Calculated properties

* titanium niobium platinum silicide (TiNbPt2Si2) [Pmc2_1, orthorhombic], 1/1 superlattice: WC (remark: doubtful: it includes the strain energy of another functional's geometry) formation energy -1.0 eV/atom
* MnPd2Pt2Ni3 [I4mm], 1 + 1 superlattice: DFT-r2SCAN (remark: doubtful: it includes the strain energy of another functional's geometry) formation energy -0.2 eV/atom